Simulation summary

Crystal; Symmetry; System; Theory; Remark; Result
initially bare Ge(100), with buckled dimers (p(2×2)), then modified (added F: 12.5 per nm²); -; recoil ejection of GeF from the surface, kick along the outward normal to the group GeF as a whole, which has 2 Ge-Ge and 2 Ge-F bonds to the surface and whose Ge lies 1.73 Å below the highest atom, 1.28 nm² cell at 0 K, one trajectory after a recoil of 5.754 eV; r2SCAN molecular dynamics; -; "vertical displacement of GeF at 15.71 fs 0.53 angstrom; vertical displacement of GeF at 33.33 fs 1.03 angstrom; vertical displacement of GeF at 52.95 fs 1.52 angstrom; vertical displacement of GeF at 75.83 fs 2.06 angstrom; vertical displacement of GeF at 98.71 fs 2.56 angstrom; vertical displacement of GeF at 121.6 fs 3.02 angstrom"
shorted capacitor of polar (Pca21) Hf0.5Zr0.5O2 (001) on Ti-ended TiN(111) and under RuAl(110); -; 8 cation planes thick, ordered alloy, rock-salt TiN and CsCl-type RuAl strained to fit the film, abrupt single-domain model, polarization counted from cubic fluorite, polarized toward the top interface; LDA on r2SCAN+rVV10 geometries; the same calculation in HSE06 missed its lab check; "electron Schottky barrier height with polarization pointing away from the interface 0.81 eV; electron SBH at the interface on the head side of the polarization vector 1.54 eV; Φp (P pointing away from the interface) 3.21 eV; hole Schottky barrier height with polarization pointing toward the interface 2.48 eV"
gallium nitride; -; complex formed by an As-on-N substitution and a Cd-on-Ga substitution, charge 0, spin 1/2, about Cs symmetry, nucleus: Ga with 4 N at 1.93 to 1.95 Å, 4.93 Å from the atom with the most spin, mean of 2 alike; HSE06; -; "⁶⁹Ga quadrupole coupling constant -5.83 MHz; quadrupole asymmetry parameter 0.31; integrated spin magnetization in the atom's Voronoi volume 0.004 electrons; s-orbital spin population in the atom's PAW sphere 0.001 electrons; l = 1 component of the spin population in the atom's PAW sphere 0.003 electrons; atomic d spin population ρd (PAW sphere) 0.001 electrons"
Si dangling bond back-bonded to three Si atoms near the Si2N2O/Si(001) interface; -; 1.0 Å into the Si from interface 2, total charge 0, reaction: Si• + H2O → Si-OH + H; HSE06 + transition-state theory with a kT/h prefactor; "one path at one site in one model; the bonds that change differ from those named; the released atom ends up bonded, not free; not checked against measurements"; "base-10 logarithm of the reverse rate constant (s⁻¹) including zero-point energy at 125 °C -2.1; base-10 logarithm of the reverse rate constant (s⁻¹) including zero-point energy at 400 °C 4.3"
monoclinic HfO2(-111) after fluorination to a coverage of 18.3 F/nm²; -; one impact of a neutral 50 eV Ar atom, θ = 75°, impact parameters 1.62 Å to F at 0.6 Å above the top and 1.93 Å to F at 1.8 Å above the top, T = 0 K, depth z positive into the slab from the highest host atom, z < 0 above it; r2SCAN molecular dynamics; one trajectory, not a mean; "Ek(slab) after 0.8 fs 0.00 eV; Ek(slab) after 5 fs 0.00 eV; Ek(slab) after 9.2 fs 0.00 eV; Ek(slab) after 13.4 fs 0.00 eV; Ek(slab) after 17.6 fs 0.00 eV; Ek(slab) after 21.7 fs 0.00 eV"
a-InGaZnO4 with 6.9 OH/nm²; -; "reaction O-H* + O-AlEt2* → (O)2AlEt* + C2H6 (later ligand exchange; following O-H* + AlEt3 → O-AlEt2* + C2H6; the grafted Al is bonded to one O and one OH of the surface), cell cross-section 1.16 nm² parallel to the surface"; RPBE//r2SCAN+rVV10; "r2SCAN+rVV10 missed its lab check on barriers; one patch of a glass that a learned potential made; other bonds change too; the products lie above the transition state; the saddle covers only part of the step"; E_act, greatest rise from an energy minimum to a first-order saddle point 1.21 eV
aluminum; Fm-3m; Cu_Al-B_i pair, supercell with 108 lattice sites; RPBE on rescaled r2SCAN geometries; "not checked against measurements; may not be converged with the k-mesh"; maximum binding energy among the configurations examined (attraction positive) 0.042 eV
a-GeS2; -; reaction Ge-S + HBr → Ge-Br + H-S of one molecule with one Ge-S bond, product of attack on Ge with 2 S ligands, at one bond of length 2.35 Å selected for a low TS, leaving S attached to 2 Ge at 83° relative to the bond; r2SCAN+rVV10; a learned potential made the glass; "Bader charge on the attacked Ge atom 0.90 e; AIM charge on the departing sulfur atom -0.34 e; Bader charge on the Br atom of the molecule -0.50 e; QTAIM charge of the transferred H atom 0.02 e"
the reaction SiH3CH3* → CH3* + SiH3* on Si-terminated NiSi2(111) precovered with 1.7 PF3 per nm²; -; 1.15 nm² cell; harmonic transition-state theory on optB88-vdW//rev-vdW-DF2; the same calculation in rev-vdW-DF2 missed its lab check on clean surfaces' barriers; "decadic logarithm of the forward rate coefficient in s⁻¹ at 200 °C -6.3; decadic logarithm of the forward rate coefficient in s⁻¹ at 300 °C -3.3; decadic logarithm of the forward rate coefficient in s⁻¹ at 400 °C -1.1; log10(sr) at 300 °C, with sr the reactive sticking coefficient without blocking by the layer -14.4"
gaseous InH2(tBu); -; name: (tert-butyl)dihydridoindium; binary-encounter-Bethe (BEB) theory on G0W0 levels//ωB97X-D3(BJ); not checked against measurements; "total cross section for ionization by electron impact at 70 eV 17.4 Å²; total cross section for ionization by electron impact at 100 eV 16.8 Å²; total cross section for ionization by electron impact at 200 eV 13.3 Å²; total cross section for ionization by electron impact at 500 eV 7.89 Å²; total cross section for ionization by electron impact at 1000 eV 4.82 Å²"
α-Al2O3; R-3c; F on O's site next to Zn on Al's site, charge -2, atom: Zn with 3 O at 1.98 to 2.53 Å and 1 F at 2.17 Å, part of the defect; r2SCAN; -; QTAIM atomic charge of Zn in the ground state 0.22 e
amorphous ternary oxide containing gallium and zinc in a mole ratio of 1 to 2; -; "Ga atom (bonded to 4 O; 3.34 Å from the defect) at interstitial H (charge +1; as a hydroxyl; nearest metals Zn at 2.4 Å, Zn at 2.5 Å, Zn at 2.6 Å, Zn at 3.2 Å and Zn at 3.2 Å)"; LAK on r2SCAN geometries; "such values missed their lab check; a learned potential made the glass"; C_Q(⁷¹Ga) 19.4 MHz